triclinic HoCr2O5 [P-1, no. 2] | PBEsol+DMFT at 600 K (remark: 4f levels left out) | magnetic ions' share of the states at the poorer edge of that gap: 60 %
orthorhombic Pr2CoO4 [Cmce, no. 64], double counting: following, kelvin: 600 | PBEsol+DMFT at 600 K (remark: 4f levels left out) | magnetic ions' share of the states at the poorer edge of that gap: 11 %
tetragonal CrGeMoO6 [P-421m, no. 113], double counting: following, kelvin: 600 | PBEsol+DMFT at 600 K | magnetic ions' share of the states at the poorer edge of that gap: 73 %
tetragonal ScCrO4 [I41/amd, no. 141], double counting: following, bands: r2scan, kelvin: 600 | r2SCAN+DMFT at 600 K | magnetic ions' share of the states at the poorer edge of that gap: 0.00 %
orthorhombic Cr2O5 (dichromium pentoxide) [Pmmn, no. 59], double counting: following, kelvin: 600 | PBEsol+DMFT at 600 K | magnetic ions' share of the states at the poorer edge of that gap: 0.00 %
orthorhombic MnVO3 [Cmcm, no. 63] | PBEsol+DMFT at 600 K | magnetic ions' share of the states at the poorer edge of that gap: 82 %
tetragonal CsNiO2 [I-42d, no. 122], double counting: following, bands: r2scan, kelvin: 600 | r2SCAN+DMFT at 600 K | magnetic ions' share of the states at the poorer edge of that gap: 0.00 %
tetragonal NiMo2O6 [P42/mnm, no. 136], double counting: following, bands: r2scan, kelvin: 600 | r2SCAN+DMFT at 600 K | magnetic ions' share of the states at the poorer edge of that gap: 77 %
orthorhombic Fe5O8 [Pmna, no. 53], double counting: following, bands: pbesol, kelvin: 600 | PBEsol+DMFT at 600 K | magnetic ions' share of the states at the poorer edge of that gap: 18 %
tetragonal bismuth cobaltate [P4mm, no. 99], double counting: following, kelvin: 600 | PBEsol+DMFT at 600 K | magnetic ions' share of the states at the poorer edge of that gap: 0.00 %
Rb3PdO2 [P41212], double counting: following, kelvin: 600 | PBEsol+DMFT at 600 K | magnetic ions' share of the states at the poorer edge of that gap: 50 %
Mo2O2BrCl5 [Cm], double counting: following, bands: pbesol, kelvin: 600 | PBEsol+DMFT at 600 K | magnetic ions' share of the states at the poorer edge of that gap: 48 %